First-principles data

[DFT (r2SCAN)] Sr8MgAg2 intermetallic (C2/m, no. 12): Mg-site V_zz = -0.91 ×10²¹ V/m², Mg-site field-gradient asymmetry parameter = 0.36, Mg quadrupolar coupling constant C_Q (absolute value) = 4.37 MHz, highest zero-field quadrupole resonance frequency of the Mg nuclei = 1.28 MHz, Ag-site V_zz = -0.74 ×10²¹ V/m², Ag-site field-gradient asymmetry parameter = 0.92
[DFT (r2SCAN)] strontium gold indium germanide (Sr2Au4In3Ge) (P-4m2, no. 115): E_f = -0.56 eV per atom
[DFT (r2SCAN)] tantalum oxide (Ta6O13) (C2/m, no. 12): mean atomic volume = 13.4 Å³ per atom
[DFT (r2SCAN)] Zr6PdGa intermetallic (Pm-3, no. 200): number of 4d electrons per zirconium atom in filled states = 3.1, occupied Zr 4d band center relative to the Fermi level = -1.33 eV, number of 4d electrons per palladium atom in filled states = 9.1, occupied Pd 4d band center relative to the Fermi level = -3.38 eV, number of 4s electrons per gallium atom in filled states = 1.2, occupied Ga 4s band center relative to the Fermi level = -6.66 eV
[DFT (r2SCAN)] hafnium zirconium nitride (HfZr2N3) (P-3m1, no. 164): ρ × λ (worst axis) = 8.28 ×10⁻¹⁶ Ω m²
[r2SCAN+rVV10] barium copper zinc antimonide (Ba3Cu2Zn2Sb4) (P-3m1, no. 164): Zn quadrupolar coupling constant C_Q (absolute value) = 3.05 MHz, highest zero-field quadrupole resonance frequency of the Zn nuclei = 0.914 MHz
[DFT (r2SCAN)] scandium iridium silicide (Sc3Ir4Si4) (Immm, no. 71): DOS at the Fermi level = 0.36 per eV per atom
[DFT (r2SCAN)] AuInSn intermetallic (F-43m, no. 216), Au-197 Mossbauer data: QS(Au) = 0.00 mm/s